Computed values

surface reaction Al(C2H5)2* + ZrF4* → Al(C2H5)2F* + ZrF3* on Al-terminated D0_23-ZrAl3(110) by rev-vdW-DF2 (remark: a reactant or product has no intact minimum) => length of the breaking Zr-F bond in the transition state 3.14 angstrom, Al–F distance in the transition state, forming bond 1.94 angstrom, rigid-slab imaginary frequency at the first-order saddle point, given as a positive number 16 cm^-1, Bader charge on the adsorbate in the transition state (net) -1.38 e